Calculated properties

fcc Fe
functional: GGA-PBE
remark: not the ground state
elastic Debye temperature: 601.8 K
measured: Fe (Im-3m): Debye temperature = 453 K (calorimetric, fitted to heat capacity curve)